Simulation summary

Crystal	Symmetry	System	Method	Remark	Result
L12 TiRh3	-	-	PBE	-	density of states within about 0.2 eV of the Fermi level 0.861 states/eV per atom; mean Fermi velocity 4.245 10⁵ m/s
TiWCu2	P4/mmm, tetragonal	-	PBEsol	-	density of states within about 0.2 eV of the Fermi level 1.027 states/eV per atom; mean Fermi velocity 3.351 10⁵ m/s
alpha-NiS	-	(0001) in-plane biaxial strain of +2.4%	LDA	-	density of states within about 0.2 eV of the Fermi level 0.658 states/eV per atom; mean Fermi velocity 3.677 10⁵ m/s; energy relative to the unstrained cell 11.62 meV/atom; mean in-plane stress, positive in tension 6.092 GPa
Co3NiSi4	R3	at 1.5 GPa	RPBE	-	density of states within about 0.2 eV of the Fermi level 0.389 states/eV per atom
PbRuSb2	R3m, rhombohedral	at 4 GPa	PW91	-	density of states within about 0.2 eV of the Fermi level 0.726 states/eV per atom; mean Fermi velocity 4.527 10⁵ m/s
PbSi4CGe4	Imm2	-	r²SCAN	-	density of states within about 0.2 eV of the Fermi level 0.131 states/eV per atom
AgAl3	Pm-3m, cubic	-	PBE	-	density of states within about 0.2 eV of the Fermi level 0.348 states/eV per atom; mean Fermi velocity 12.94 10⁵ m/s; energy relative to the P-1 structure 48.12 meV/atom
Li4Mg	C2/m, monoclinic	(001) in-plane biaxial strain of -1.5%	LDA (VWN)	-	density of states within about 0.2 eV of the Fermi level 0.503 states/eV per atom
Ge4Si3C	P3m1	-	PBE	-	density of states within about 0.2 eV of the Fermi level 0.067 states/eV per atom
KNaTa2S6	P4/mmm, tetragonal	-	PBE	doubtful	density of states within about 0.2 eV of the Fermi level 0.294 states/eV per atom
ScGeGaTe4	F222	on the lattice of ScGeSbTe4	PBEsol	-	density of states within about 0.2 eV of the Fermi level 0.574 states/eV per atom
Au2Ga2Se3Te	P3m1	-	LDA	-	density of states within about 0.2 eV of the Fermi level 0.369 states/eV per atom